{"formula": "KAl23O34", "sg": "Amm2, No. 38", "xc": "HSE06", "calculated bandgap [eV]": 3.23}
{"formula": "CdAlSbSe", "sg": "R3m, No. 160", "xc": "HSE06", "calculated bandgap [eV]": 1.27}